Simulation summary

When one He atom in silicon-rich a-SiN:H ([H] = 13 at.%, cell composition Si$_{52}$N$_{56}$H$_{16}$) is calculated with r2SCAN on r2SCAN+rVV10 geometries (remark: not checked against measurements; the glass is a bond-switching model), the barrier to permeation (highest point of the easiest path through the glass, relative to the free gas, median over 5 cells) is 1.33 eV and the barrier to diffusion (highest point of the easiest path through the glass, relative to the lowest site, median over 5 cells) is 1.23 eV.
When F⁻-induced W–O bond scission in the WO$_3$ model cluster WO$_2$(OH)-OWO$_2$OH in water (3 added explicit waters, c(etchant) = 1 mol/L, via initial addition of the new group to the metal) is calculated with PBE0-D3(BJ)/SMD//B3LYP-D4 (remark: this method missed its lab check; no saddle was found, so a constrained structure stands in for it; includes the metal's uptake of water; the metal may hold too few waters; forms with a further bridge, which can be much lower, were left out), the Gibbs energy of the second transition state relative to the separated reactants (W-O breaks, 25 °C) is -26.0 kJ/mol.